Computed values

Formula  Case  Theory  Result
Sb cluster with 2 atoms on a free-standing MoS₂ single layer containing V_S at one in 16 top S sites  lowest heaped or upright form  r²SCAN+rVV10  minimum Sb–Sb distance within the cluster 2.69 Å; shortest distance to a surface Mo atom 2.69 Å; cluster charge by Bader (QTAIM) partitioning 0.22 e; m_s of the cluster (Hirshfeld, net) 1.7 Bohr magnetons; cluster adhesion energy referenced to the unrelaxed gas-phase cluster in its supported shape (positive means bound) 2.21 eV
Sb_3 cluster on the clean AlN(10-10) surface  lowest flat-lying form  r²SCAN+rVV10  minimum Sb–Sb distance within the cluster 2.86 Å; shortest distance to a surface N atom 2.13 Å; cluster charge by Bader (QTAIM) partitioning -0.19 e; m_s of the cluster (Hirshfeld, net) 0.6 Bohr magnetons; cluster adhesion energy referenced to the unrelaxed gas-phase cluster in its supported shape (positive means bound) 4.54 eV
Sb_4 on one layer of hexagonal BN (h-BN)  lowest flat-lying form  r²SCAN+rVV10  minimum Sb–Sb distance within the cluster 2.77 Å; shortest distance to a surface N atom 3.54 Å; cluster charge by Bader (QTAIM) partitioning 0.05 e; m_s of the cluster (Hirshfeld, net) 0.0 Bohr magnetons; cluster adhesion energy referenced to the unrelaxed gas-phase cluster in its supported shape (positive means bound) 0.55 eV
Sb_3 cluster on the clean GaN(10-10) surface  lowest heaped or upright form  r²SCAN+rVV10  minimum Sb–Sb distance within the cluster 2.71 Å; shortest distance to a surface N atom 2.09 Å; cluster charge by Bader (QTAIM) partitioning 0.40 e; m_s of the cluster (Hirshfeld, net) 0.8 Bohr magnetons; cluster adhesion energy referenced to the unrelaxed gas-phase cluster in its supported shape (positive means bound) 3.91 eV
a 5-atom Sb cluster on Si(111), with one H on each top Si atom  lowest heaped or upright form  r²SCAN+rVV10  minimum Sb–Sb distance within the cluster 2.81 Å; shortest distance to a surface H atom 3.06 Å; cluster charge by Bader (QTAIM) partitioning 0.07 e; m_s of the cluster (Hirshfeld, net) 0.9 Bohr magnetons; cluster adhesion energy referenced to the unrelaxed gas-phase cluster in its supported shape (positive means bound) 0.50 eV